Simulation summary

With WC, we obtain for CdHfN2 (R-3m, #166) ((0001)-plane biaxial strain: +0.8%) an E_strained − E_unstrained of 2.161 meV atom⁻¹ and a mean in-plane stress σ_∥ (positive = tensile) of 3.414 GPa.